Simulation summary

At the PBEsol on r2SCAN geometries level, P on Ta's site in amorphous TaB2 (mean over sites) (remark: not checked against measurements; a learned potential made the glass; sites were chosen for an easy hop of the host's atom) shows a barrier to jump into a neighbouring Ta vacancy of 0.50 eV.
At the r²SCAN level, K_Ta substitutional defect in amorphous TaC (sample mean, one value per site) (remark: not checked against measurements; a learned potential made the glass; only 1 site gave a value; sites were chosen for an easy hop of the host's atom) shows a barrier to jump into a neighbouring Ta vacancy of 0.39 eV.